Calculated properties

Within WC, Bi substituting for Si in MnCoAlSi in F-43m (1 in 8) (remark: doubtful) is found to have a density of states within about 0.4 eV of the Fermi level of 0.633 states/eV per atom. Within DFT-PBEsol, Mg substituting for In in Ti2InC in P63/mmc (1 in 8) is found to have a density of states within about 0.4 eV of the Fermi level of 0.422 states/eV per atom. A neutral vacancy on the gold sublattice (site 1 of 2) in Au3Pd in I4/mmm (32-atom supercell) was studied in DFT-PBEsol, where its density of states within about 0.4 eV of the Fermi level equals 0.352 states/eV per atom. Within DFT-PBEsol, SrEuGe4 in I-4m2 is found to have a density of states within about 0.4 eV of the Fermi level of 1.182 states/eV per atom, a spin polarisation near the Fermi level of 73.35 % and a largest spin moment on one atom of 6.522 μB. Al3CuPt in P3m1 was studied in DFT-PBEsol, where its density of states within about 0.4 eV of the Fermi level equals 0.216 states/eV per atom. Within DFT-PBEsol, a neutral vacancy on the antimony sublattice in GaMg6Sb in Pmm2 (32-atom supercell) is found to have a density of states within about 0.4 eV of the Fermi level of 0.432 states/eV per atom. Within LAK, Cl substituting for Se in PdSe2 in Pa-3 (12.5% Cl) is found to have a density of states within about 0.4 eV of the Fermi level of 0.486 states/eV per atom. Within DFT-PBE, Mo3TiN4 in P-6m2 is found to have a density of states within about 0.4 eV of the Fermi level of 0.444 states/eV per atom. TiNbW2S4Se4 in P-6m2 was studied in DFT-PBEsol, where its density of states within about 0.4 eV of the Fermi level equals 0.414 states/eV per atom. Cd substituting for In in PdIn in R-3m (1 in 16) was studied in DFT-PBEsol (remark: doubtful), where its density of states within about 0.4 eV of the Fermi level equals 0.358 states/eV per atom. Within optB88-vdW, Ta substituting for Nb in NbNi3 in Pmmn (1 in 8) is found to have a density of states within about 0.4 eV of the Fermi level of 0.651 states/eV per atom. Within DFT-r2SCAN, Nb substituting for V in V2CoNiSi2 in P-4m2 (1 in 8) (remark: doubtful) is found to have a density of states within about 0.4 eV of the Fermi level of 0.493 states/eV per atom and a spin polarisation near the Fermi level of 75.99 %.